DFT results

NH2⁻ + MoO2(NH2) fragmentation channel in DEA to gaseous MoO2(NH2)2 by PBE0-D3(BJ)//ωB97X-D3(BJ) (remark: not checked against measurements) → 0 K thermochemical threshold energy 3.19 eV
clean Si(001)-2×1, with one As atom in the nearest like top site that isn't bonded to the site, reaction PH3(g) → PH2* + H* (dissociative adsorption) at the two atoms of one dimer (bare Si and bare Si), 2.36 nm² cell by HSE06-D3(BJ)//r2SCAN+rVV10 (remark: not checked against measurements; the adsorbed state is at another site) → precursor-state adsorption energy before reaction (negative = bound) -1.44 eV